{"formula": "Zn2Hg4STe5", "sg": "P3m1", "xc": "LDA", "V/N [Å³/atom]": 30}
{"formula": "HgCd4STe4", "sg": "No. 160", "xc": "r2SCAN", "V/N [Å³/atom]": 33}
{"formula": "HfV4Mo3", "sg": "P4/mmm", "xc": "PBEsol", "V/N [Å³/atom]": 15}
{"formula": "intermetallic V4Fe3Co3Al2", "sg": "No. 139", "xc": "PBEsol", "V/N [Å³/atom]": 11}
{"formula": "intermetallic TaRu2", "sg": "No. 194", "xc": "r2SCAN+SOC", "V/N [Å³/atom]": 15}
{"formula": "intermetallic Cd3Pt4Zn", "sg": "No. 139", "xc": "PBEsol", "V/N [Å³/atom]": 16}
{"formula": "iron aluminum silicide (Fe5Al4Si)", "sg": "No. 123", "case": "-3% biaxial strain in the (110) plane", "xc": "HSE06", "remark": "doubtful: the cell isn't fully relaxed", "V/N [Å³/atom]": 11}
{"formula": "intermetallic MgSc2In", "sg": "No. 123", "xc": "PBEsol", "V/N [Å³/atom]": 22}